Simulation summary

Compound	Symmetry	Case	Method	Result
Y2InGe	Amm2, no. 38	on the lattice of La2InGe	r2SCAN+SOC	DOS within ~0.2 eV of E_F 0.676 states/eV per atom; Fermi-surface average of v_F 3.732 10⁵ m/s
In3SiCN3	Pm, no. 6	-	PET-OMat-S (machine-learned potential)	VRH shear modulus G 70.84 GPa; polycrystalline Young's modulus (Hill) 180.7 GPa; ν (Hill average) 0.276; estimated Vickers hardness (empirical correlation) 10.70 GPa; speed of sound (longitudinal, polycrystalline) 6.079 km/s; S-wave velocity of the polycrystalline material 3.384 km/s
SrO2	Cmcm	+0.75% uniaxial strain along [001]	DFT (r2SCAN)	static k value 7
BaSrBiF	P4/nmm, no. 129	-	DFT (LDA)	hole eff. mass (directional harmonic avg.) 0.530 m_0; VRH shear modulus G 14.85 GPa; polycrystalline Young's modulus (Hill) 38.74 GPa; C11 50.62 GPa; C12 23.38 GPa